Computed values

compound & symmetry & case & theory & remark & result \\
\hline
4H-SiC & P63mc & La on Si's site, 4H polytype, quasi-cubic (k) Si site, charge -1, no free-carrier scattering, 1e20 defects/cm³ & PBEsol (partly with r2SCAN force constants) + T-matrix and Boltzmann transport & the same calculation in r2SCAN missed its lab check on dopants that give free carriers; the defect's scattering is probably a little low; from a small supercell, whose images affect the defect strongly & mean phonon-defect scattering rate τ⁻¹ at a frequency of 2 THz 13 ns⁻¹; mean phonon-defect scattering rate τ⁻¹ at a frequency of 3 THz 690 ns⁻¹; mean phonon-defect scattering rate τ⁻¹ at a frequency of 4 THz 76 ns⁻¹; mean phonon-defect scattering rate τ⁻¹ at a frequency of 6 THz 64 ns⁻¹; mean phonon-defect scattering rate τ⁻¹ at a frequency of 8 THz 110 ns⁻¹; mean phonon-defect scattering rate τ⁻¹ at a frequency of 12 THz 100 ns⁻¹ \\
wurtzite ZnO & P63mc & vacancy on O's site, neutral, 1e20 defects/cm³ & r2SCAN + T-matrix and Boltzmann transport & this method missed its lab check; a lower structure may have been missed; this charge state may not be the stable one & mean phonon-defect scattering rate τ⁻¹ at a frequency of 1.5 THz 1.8 ns⁻¹; mean phonon-defect scattering rate τ⁻¹ at a frequency of 2 THz 8.5 ns⁻¹; mean phonon-defect scattering rate τ⁻¹ at a frequency of 3 THz 51 ns⁻¹; mean phonon-defect scattering rate τ⁻¹ at a frequency of 4 THz 52 ns⁻¹ \\
wurtzite AlN & - & lead dopant on an aluminum site (Pb_Al), net charge -1 per defect, number density 1 x 10^20/cm^3, scattering by free charge carriers excluded & HSE06 (partly with r2SCAN force constants) + T-matrix and Boltzmann transport & the same calculation in r2SCAN missed its lab check on dopants that give free carriers; the defect's scattering is probably a little low & mean phonon-defect scattering rate τ⁻¹ at a frequency of 2 THz 340 ns⁻¹; mean phonon-defect scattering rate τ⁻¹ at a frequency of 3 THz 350 ns⁻¹; mean phonon-defect scattering rate τ⁻¹ at a frequency of 4 THz 100 ns⁻¹; mean phonon-defect scattering rate τ⁻¹ at a frequency of 6 THz 93 ns⁻¹; mean phonon-defect scattering rate τ⁻¹ at a frequency of 8 THz 130 ns⁻¹; mean phonon-defect scattering rate τ⁻¹ at a frequency of 12 THz 150 ns⁻¹ \\
β-Si3N4 & - & gold dopant on a silicon site (Au_Si), off-centre Au configuration, q = -3, n_def = 1 × 10^20 cm^-3, phonon–electron scattering omitted & PBEsol (partly with r2SCAN force constants) + T-matrix and Boltzmann transport & the same calculation in r2SCAN missed its lab check on dopants that give free carriers; the defect's scattering is probably a little low; this method makes the pure crystal's conductivity far too high & mean phonon-defect scattering rate τ⁻¹ at a frequency of 2 THz 310 ns⁻¹; mean phonon-defect scattering rate τ⁻¹ at a frequency of 3 THz 470 ns⁻¹; mean phonon-defect scattering rate τ⁻¹ at a frequency of 4 THz 250 ns⁻¹; mean phonon-defect scattering rate τ⁻¹ at a frequency of 6 THz 230 ns⁻¹; mean phonon-defect scattering rate τ⁻¹ at a frequency of 8 THz 240 ns⁻¹; mean phonon-defect scattering rate τ⁻¹ at a frequency of 12 THz 220 ns⁻¹ \\
zinc-blende GeSi & F-43m & Cr on Si's site, ordered model, neutral, 2 unpaired electrons, 1e20 defects/cm³ & r2SCAN + T-matrix and Boltzmann transport & this method missed its lab check; leaves out scattering by the defect's spin or reorientation; the real, disordered material conducts heat much less well & mean phonon-defect scattering rate τ⁻¹ at a frequency of 0.5 THz 0.025 ns⁻¹; mean phonon-defect scattering rate τ⁻¹ at a frequency of 1 THz 0.44 ns⁻¹; mean phonon-defect scattering rate τ⁻¹ at a frequency of 1.5 THz 3.0 ns⁻¹; mean phonon-defect scattering rate τ⁻¹ at a frequency of 2 THz 27 ns⁻¹; mean phonon-defect scattering rate τ⁻¹ at a frequency of 3 THz 99 ns⁻¹; mean phonon-defect scattering rate τ⁻¹ at a frequency of 4 THz 71 ns⁻¹ \\
zinc blende InP & F-43m & gold dopant on an indium site (Au_In), charge state 0, 2 unpaired spins, defect concentration 1e20 cm⁻³ & PBEsol (partly with r2SCAN force constants) + T-matrix and Boltzmann transport & the same calculation in r2SCAN missed its lab check; leaves out scattering by the defect's spin or reorientation; from a small supercell, whose images affect the defect strongly; sensitive to a small gap between the defect's levels & mean phonon-defect scattering rate τ⁻¹ at a frequency of 0.5 THz 1.4 ns⁻¹; mean phonon-defect scattering rate τ⁻¹ at a frequency of 1 THz 130 ns⁻¹; mean phonon-defect scattering rate τ⁻¹ at a frequency of 1.5 THz 84 ns⁻¹; mean phonon-defect scattering rate τ⁻¹ at a frequency of 2 THz 65 ns⁻¹; mean phonon-defect scattering rate τ⁻¹ at a frequency of 3 THz 19 ns⁻¹ \\
diamond (C) & - & substitutional germanium (Ge_C), neutral defects at 1e20 cm⁻³ & HSE06 (partly with r2SCAN force constants) + T-matrix and Boltzmann transport & the same calculation in r2SCAN missed its lab check & mean phonon-defect scattering rate τ⁻¹ at a frequency of 4 THz 1.6 ns⁻¹; mean phonon-defect scattering rate τ⁻¹ at a frequency of 6 THz 17 ns⁻¹; mean phonon-defect scattering rate τ⁻¹ at a frequency of 8 THz 310 ns⁻¹; mean phonon-defect scattering rate τ⁻¹ at a frequency of 12 THz 120 ns⁻¹; mean phonon-defect scattering rate τ⁻¹ at a frequency of 16 THz 91 ns⁻¹; mean phonon-defect scattering rate τ⁻¹ at a frequency of 24 THz 95 ns⁻¹ \\
B1 MgO & - & hydrogen dopant on an oxygen site (H_O), net charge +1 per defect, number density 1 x 10^20/cm^3, scattering by free charge carriers excluded & r2SCAN + T-matrix and Boltzmann transport & this method missed its lab check on dopants that give free carriers; the defect's scattering is probably a little low & mean phonon-defect scattering rate τ⁻¹ at a frequency of 2 THz 0.38 ns⁻¹; mean phonon-defect scattering rate τ⁻¹ at a frequency of 3 THz 1.9 ns⁻¹; mean phonon-defect scattering rate τ⁻¹ at a frequency of 4 THz 5.1 ns⁻¹; mean phonon-defect scattering rate τ⁻¹ at a frequency of 6 THz 17 ns⁻¹; mean phonon-defect scattering rate τ⁻¹ at a frequency of 8 THz 54 ns⁻¹; mean phonon-defect scattering rate τ⁻¹ at a frequency of 12 THz 96 ns⁻¹ \\
β-Ga2O3 & C2/m & B on Ga's site, tetrahedral Ga site, neutral, B relaxed off the site, 1e20 defects/cm³ & HSE06 (partly with r2SCAN force constants) + T-matrix and Boltzmann transport & the same calculation in r2SCAN missed its lab check & mean phonon-defect scattering rate τ⁻¹ at a frequency of 1.5 THz 1.8 ns⁻¹; mean phonon-defect scattering rate τ⁻¹ at a frequency of 2 THz 5.7 ns⁻¹; mean phonon-defect scattering rate τ⁻¹ at a frequency of 3 THz 22 ns⁻¹; mean phonon-defect scattering rate τ⁻¹ at a frequency of 4 THz 62 ns⁻¹; mean phonon-defect scattering rate τ⁻¹ at a frequency of 6 THz 86 ns⁻¹ \\
α-Al2O3 & R-3c & Si on Al's site, charge +1, no free-carrier scattering, 1e20 defects/cm³ & PBEsol (partly with r2SCAN force constants) + T-matrix and Boltzmann transport & the same calculation in r2SCAN missed its lab check on dopants that give free carriers; the defect's scattering is probably a little low & mean phonon-defect scattering rate τ⁻¹ at a frequency of 2 THz 0.018 ns⁻¹; mean phonon-defect scattering rate τ⁻¹ at a frequency of 3 THz 0.13 ns⁻¹; mean phonon-defect scattering rate τ⁻¹ at a frequency of 4 THz 0.59 ns⁻¹; mean phonon-defect scattering rate τ⁻¹ at a frequency of 6 THz 9.3 ns⁻¹; mean phonon-defect scattering rate τ⁻¹ at a frequency of 8 THz 32 ns⁻¹; mean phonon-defect scattering rate τ⁻¹ at a frequency of 12 THz 56 ns⁻¹ \\
hexagonal GaN & - & antimony dopant on a gallium site (Sb_Ga), neutral defects at 1e20 cm⁻³ & r2SCAN + T-matrix and Boltzmann transport & this method missed its lab check & mean phonon-defect scattering rate τ⁻¹ at a frequency of 1 THz 0.30 ns⁻¹; mean phonon-defect scattering rate τ⁻¹ at a frequency of 1.5 THz 2.5 ns⁻¹; mean phonon-defect scattering rate τ⁻¹ at a frequency of 2 THz 20 ns⁻¹; mean phonon-defect scattering rate τ⁻¹ at a frequency of 3 THz 140 ns⁻¹; mean phonon-defect scattering rate τ⁻¹ at a frequency of 4 THz 77 ns⁻¹; mean phonon-defect scattering rate τ⁻¹ at a frequency of 6 THz 66 ns⁻¹ \\
zinc blende GaAs & F-43m & sulfur dopant on an arsenic site (S_As), net charge +1 per defect, number density 1 x 10^20/cm^3, scattering by free charge carriers excluded & HSE06 (partly with r2SCAN force constants) + T-matrix and Boltzmann transport & the same calculation in r2SCAN missed its lab check on dopants that give free carriers; the defect's scattering is probably a little low & mean phonon-defect scattering rate τ⁻¹ at a frequency of 0.5 THz 0.0056 ns⁻¹; mean phonon-defect scattering rate τ⁻¹ at a frequency of 1 THz 0.099 ns⁻¹; mean phonon-defect scattering rate τ⁻¹ at a frequency of 1.5 THz 0.72 ns⁻¹; mean phonon-defect scattering rate τ⁻¹ at a frequency of 2 THz 5.1 ns⁻¹; mean phonon-defect scattering rate τ⁻¹ at a frequency of 3 THz 13 ns⁻¹; mean phonon-defect scattering rate τ⁻¹ at a frequency of 4 THz 7.4 ns⁻¹ \\
GaInZnO4 & R3m & yttrium dopant on a zinc site (Y_Zn), ordered host, 1×10²⁰ defects per cm³ in charge state +1, excluding free-carrier scattering & PBEsol (partly with r2SCAN force constants) + T-matrix and Boltzmann transport & the same calculation in r2SCAN missed its lab check on dopants that give free carriers; the defect's scattering is probably a little low; the real, disordered material conducts heat much less well & mean phonon-defect scattering rate τ⁻¹ at a frequency of 0.5 THz 0.039 ns⁻¹; mean phonon-defect scattering rate τ⁻¹ at a frequency of 1 THz 0.59 ns⁻¹; mean phonon-defect scattering rate τ⁻¹ at a frequency of 1.5 THz 5.5 ns⁻¹; mean phonon-defect scattering rate τ⁻¹ at a frequency of 2 THz 20 ns⁻¹; mean phonon-defect scattering rate τ⁻¹ at a frequency of 3 THz 62 ns⁻¹; mean phonon-defect scattering rate τ⁻¹ at a frequency of 4 THz 21 ns⁻¹ \\
zinc-blende GaP & F-43m & C on P's site, charge -1, no free-carrier scattering, 1e20 defects/cm³ & HSE06 (partly with r2SCAN force constants) + T-matrix and Boltzmann transport & the same calculation in r2SCAN missed its lab check on dopants that give free carriers; the defect's scattering is probably a little low & mean phonon-defect scattering rate τ⁻¹ at a frequency of 0.5 THz 0.0015 ns⁻¹; mean phonon-defect scattering rate τ⁻¹ at a frequency of 1 THz 0.032 ns⁻¹; mean phonon-defect scattering rate τ⁻¹ at a frequency of 1.5 THz 0.23 ns⁻¹; mean phonon-defect scattering rate τ⁻¹ at a frequency of 2 THz 1.2 ns⁻¹; mean phonon-defect scattering rate τ⁻¹ at a frequency of 3 THz 21 ns⁻¹ \\
monoclinic HfO2 & P21/c & H on O's site, threefold O site, charge -1, H relaxed off the site, no free-carrier scattering, 1e20 defects/cm³ & HSE06 (partly with r2SCAN force constants) + T-matrix and Boltzmann transport & the same calculation in r2SCAN missed its lab check on dopants that give free carriers; the defect's scattering is probably a little low; the change in the bonds probably reaches beyond the atoms calculated; the host's anharmonic force constants fit less well than usual; rough, as an atom is too loosely held to be harmonic & mean phonon-defect scattering rate τ⁻¹ at a frequency of 1.5 THz 11 ns⁻¹; mean phonon-defect scattering rate τ⁻¹ at a frequency of 2 THz 77 ns⁻¹; mean phonon-defect scattering rate τ⁻¹ at a frequency of 3 THz 87 ns⁻¹; mean phonon-defect scattering rate τ⁻¹ at a frequency of 4 THz 74 ns⁻¹; mean phonon-defect scattering rate τ⁻¹ at a frequency of 6 THz 75 ns⁻¹; mean phonon-defect scattering rate τ⁻¹ at a frequency of 8 THz 92 ns⁻¹ \\
diamond-cubic Ge & Fd-3m & Ru on Ge's site, neutral, 1e20 defects/cm³ & HSE06 (partly with r2SCAN force constants) + T-matrix and Boltzmann transport & the same calculation in r2SCAN missed its lab check; from a small supercell, whose images affect the defect strongly & mean phonon-defect scattering rate τ⁻¹ at a frequency of 0.5 THz 0.0099 ns⁻¹; mean phonon-defect scattering rate τ⁻¹ at a frequency of 1 THz 0.20 ns⁻¹; mean phonon-defect scattering rate τ⁻¹ at a frequency of 1.5 THz 1.8 ns⁻¹; mean phonon-defect scattering rate τ⁻¹ at a frequency of 2 THz 42 ns⁻¹; mean phonon-defect scattering rate τ⁻¹ at a frequency of 3 THz 47 ns⁻¹; mean phonon-defect scattering rate τ⁻¹ at a frequency of 4 THz 13 ns⁻¹ \\